Calculated properties

With r²SCAN+DMFT at 600 K with a fixed double counting, we obtain for ErCoB4 [Cmmm] (double counting: fixed, bands: r2scan, kelvin: 600, wavelength: 5000) (remark: 4f levels left out) a paramagnet's gap in DMFT's optics of 0.0 eV, a reflectance at 5000 nm by DMFT of 88 %, an absorption coefficient at 5000 nm by DMFT of 28.1 per μm, a weight of the conductivity under 0.5 eV by DMFT, as a share of the bands' of 92 %, a solar absorptance of a flat surface by DMFT of 53 % and a daylight transmittance of a metal's 10 nm film by DMFT of 30 %. With r²SCAN+rVV10, we obtain for Al$_2$GaP$_3$ [R3m, #160] (temperature: 300, grain: 20) a lattice thermal conductivity in its best direction at 300 K by the Boltzmann equation in r2SCAN of 60.34 W/(m K), a mean lattice thermal conductivity with one isotope of each element at 300 K by the Boltzmann equation in r2SCAN of 53.94 W/(m K), a share of the heat-carrying phonons' scattering that is by four-phonon collisions at 300 K by the Boltzmann equation in r2SCAN of 6.7 %, a free path beyond which half of the heat is carried at 300 K by the Boltzmann equation in r2SCAN of 284.4 nm, a lattice thermal conductivity along a at 300 K by the Boltzmann equation in r2SCAN of 60.34 W/(m K) and a lattice thermal conductivity along b at 300 K by the Boltzmann equation in r2SCAN of 60.34 W/(m K). With r²SCAN, for the best-conducting or the mean polarisation, we obtain for Re7Ir [P-6m2] (wavelength: 633, thickness: 10) (remark: above a zero of ε1 at 2.25 eV that is too damped to count) an energy of the lowest plasmon for the best-conducting or the mean polarisation of 14.22 eV. Calculations on MnN$_2$Rb [Cmce, #64] with r²SCAN yield a volume of 17 Å³ per atom. With r²SCAN, we obtain for Cu$_5$Ga$_2$NiS$_8$ [I$\bar{4}$m2, #119] (wavelength: 555, thickness: 200) a redness a* of 18, a yellowness b* of 1, a chroma C* of 18, a share of sunlight that a flat surface absorbs of 58 % and a transmittance of daylight through a film 200 nm thick of 8 %. Calculations on the AlAs$_2$K$_6$ (1 0 0) surface [Ibam, #72] with r²SCAN yield a work function of 2.4 eV. With r²SCAN, we obtain for tungsten trioxide [R3c, #161] a lowest optical vibration of 56 cm⁻¹ and a width of negative permittivity between 770 and 1250 cm⁻¹ of 189 cm⁻¹. Calculations on yttrium borate [R32, #155] with r²SCAN+rVV10 yield a shear modulus of 39 GPa and a Young's modulus of 108 GPa. With r²SCAN, we obtain for ZnSn3O6 [Ia-3] a volume of 13 Å³ per atom. With HSE, we obtain for CuAuAl2Te4 [I-4] a computed band gap of 1.7 eV. Calculations on rutile MoO2 [P42/mnm] with r²SCAN+U yield a magnetic moment of 0.7 μB per atom. Calculations on Heusler Fe$_2$MnSi with r²SCAN yield a computed band gap of 0.0 eV. Calculations on calcium pyrovanadate [C2/m, #12] with r²SCAN+U yield a magnetic moment of 0.0 μB per atom. With r²SCAN, we obtain for B$_2$CMg [Cmmm, #65] a formation energy of 0.0 eV per atom. With MPB, on r²SCAN with the gap of HSE06, we obtain for lithium thioindate [P3m1, #156] a shortest wavelength at which a waveguide's dispersion is anomalous of 700 nm. With r²SCAN, we obtain for Ni2IrSn4 [R-3m] a volume of 19 Å³ per atom.